DFT results

Ta<sub>3</sub>CrC<sub>4</sub> in Pm-3m, H<sub>i</sub> center by DFT-PBEsol → interstitial hydrogen binding energy -1.51 eV, partial atomic volume of a single added H atom 2.9 Å³, change in total magnetization of the cell upon insertion of one H atom -0.02 Bohr magnetons
Ca<sub>2</sub>MgPd<sub>13</sub>Si<sub>2</sub> in P4mm, H<sub>i</sub> center by DFT-r2SCAN → interstitial hydrogen binding energy 0.63 eV, partial atomic volume of a single added H atom 1.9 Å³, change in total magnetization of the cell upon insertion of one H atom 0.00 Bohr magnetons
Hf<sub>4</sub>Mo<sub>4</sub>C<sub>7</sub>N in P6<sub>3</sub>mc, H<sub>i</sub> center by DFT-r2SCAN → interstitial hydrogen binding energy -1.95 eV, partial atomic volume of a single added H atom 2.9 Å³, change in total magnetization of the cell upon insertion of one H atom 0.00 Bohr magnetons
Ir<sub>5</sub>Be<sub>3</sub>Si<sub>2</sub> in I4/m, H<sub>i</sub> center by DFT-r2SCAN → interstitial hydrogen binding energy -1.52 eV, partial atomic volume of a single added H atom 3.4 Å³, change in total magnetization of the cell upon insertion of one H atom 0.00 Bohr magnetons
Cs<sub>2</sub>Tl<sub>2</sub>Pb in C2/c, H<sub>i</sub> center by DFT-r2SCAN → interstitial hydrogen binding energy -0.13 eV, partial atomic volume of a single added H atom 4.5 Å³, change in total magnetization of the cell upon insertion of one H atom 0.00 Bohr magnetons
Y<sub>6</sub>Ni<sub>16</sub>Ge<sub>7</sub> in Fm-3m, H<sub>i</sub> center by DFT-r2SCAN → interstitial hydrogen binding energy 1.21 eV, partial atomic volume of a single added H atom -1.4 Å³, change in total magnetization of the cell upon insertion of one H atom 0.00 Bohr magnetons
Bi<sub>2</sub>Ge<sub>3</sub>O<sub>9</sub> in P6<sub>3</sub>/m, H<sub>i</sub> center by DFT-r2SCAN → interstitial hydrogen binding energy -1.69 eV, partial atomic volume of a single added H atom 9.4 Å³, change in total magnetization of the cell upon insertion of one H atom 1 Bohr magnetons
PrUP<sub>2</sub> in P4/mmm, H<sub>i</sub> center by DFT-r2SCAN (remark: 4f moments left out) → interstitial hydrogen binding energy -0.31 eV, partial atomic volume of a single added H atom -1.3 Å³, change in total magnetization of the cell upon insertion of one H atom -0.57 Bohr magnetons
La12ScPd11AgSn11 in Amm2, interstitial H by DFT-r2SCAN → interstitial hydrogen binding energy 1.05 eV, partial atomic volume of a single added H atom 0.8 Å³, change in total magnetization of the cell upon insertion of one H atom -0.99 Bohr magnetons
TaWSi<sub>4</sub> in P4/mmm, H<sub>i</sub> center by DFT-r2SCAN → interstitial hydrogen binding energy -0.73 eV, partial atomic volume of a single added H atom 2.9 Å³, change in total magnetization of the cell upon insertion of one H atom 0.00 Bohr magnetons
Ti19N21 in Cm, interstitial H by DFT-r2SCAN → interstitial hydrogen binding energy 1.09 eV, partial atomic volume of a single added H atom -0.2 Å³, change in total magnetization of the cell upon insertion of one H atom 0.00 Bohr magnetons
LaPt<sub>4</sub>In in F-43m, H<sub>i</sub> center by DFT-r2SCAN → interstitial hydrogen binding energy -0.42 eV, partial atomic volume of a single added H atom 4.8 Å³, change in total magnetization of the cell upon insertion of one H atom 0.00 Bohr magnetons
Nb6BiTe in P4mm, interstitial H by DFT-r2SCAN (remark: in a cell of 16 atoms) → interstitial hydrogen binding energy 0.57 eV, partial atomic volume of a single added H atom 3.0 Å³
UCoGa<sub>5</sub> in P4/mmm, H<sub>i</sub> center by DFT-r2SCAN → interstitial hydrogen binding energy -0.37 eV, partial atomic volume of a single added H atom 2.7 Å³, change in total magnetization of the cell upon insertion of one H atom 0.00 Bohr magnetons
Fe<sub>2</sub>SiO<sub>4</sub> spinel, H<sub>i</sub> center by r²SCAN+U → interstitial hydrogen binding energy -2.05 eV, partial atomic volume of a single added H atom 6.2 Å³, change in total magnetization of the cell upon insertion of one H atom 1 Bohr magnetons
Sc<sub>2</sub>Si<sub>2</sub>O<sub>7</sub> in P4<sub>1</sub>2<sub>1</sub>2, H<sub>i</sub> center by DFT-r2SCAN → interstitial hydrogen binding energy -2.66 eV, partial atomic volume of a single added H atom 5.0 Å³, change in total magnetization of the cell upon insertion of one H atom 1 Bohr magnetons
Mn<sub>6</sub>Fe<sub>4</sub>Ge<sub>5</sub>Si in P1, H<sub>i</sub> center by DFT-r2SCAN → interstitial hydrogen binding energy -0.09 eV, partial atomic volume of a single added H atom 0.2 Å³, change in total magnetization of the cell upon insertion of one H atom -0.68 Bohr magnetons, decrease in total magnetic moment on adding one H atom 0.68 Bohr magnetons
Nb3Ru in Fm-3m, interstitial H by BEEF-vdW (remark: in a cell of 16 atoms) → interstitial hydrogen binding energy -0.26 eV, partial atomic volume of a single added H atom 3.2 Å³
HfW<sub>7</sub>N<sub>12</sub> in P-31m, H<sub>i</sub> center by DFT-r2SCAN → interstitial hydrogen binding energy 0.94 eV, partial atomic volume of a single added H atom -0.1 Å³, change in total magnetization of the cell upon insertion of one H atom 0.00 Bohr magnetons
Lu<sub>6</sub>Nb<sub>3</sub>C<sub>8</sub> in P1, H<sub>i</sub> center by DFT-r2SCAN → interstitial hydrogen binding energy 1.15 eV, partial atomic volume of a single added H atom -0.7 Å³, change in total magnetization of the cell upon insertion of one H atom -0.89 Bohr magnetons
BaTe4 in P21/c, interstitial H by DFT-r2SCAN → interstitial hydrogen binding energy -0.75 eV, partial atomic volume of a single added H atom 4.4 Å³, change in total magnetization of the cell upon insertion of one H atom 0.21 Bohr magnetons
Ta<sub>2</sub>NbC<sub>3</sub> in Immm, H<sub>i</sub> center by DFT-r2SCAN → interstitial hydrogen binding energy -1.96 eV, partial atomic volume of a single added H atom 3.4 Å³, change in total magnetization of the cell upon insertion of one H atom 0.00 Bohr magnetons
Hf<sub>2</sub>Zr<sub>3</sub>TaC<sub>3</sub>N<sub>3</sub> in P2/m, H<sub>i</sub> center by DFT-r2SCAN (remark: in a cell of 24 atoms) → interstitial hydrogen binding energy -1.59 eV, partial atomic volume of a single added H atom 2.8 Å³
CsTe<sub>4</sub> in P2<sub>1</sub>/c, H<sub>i</sub> center by r²SCAN+rVV10 → interstitial hydrogen binding energy -0.95 eV, partial atomic volume of a single added H atom 8.0 Å³, change in total magnetization of the cell upon insertion of one H atom 1 Bohr magnetons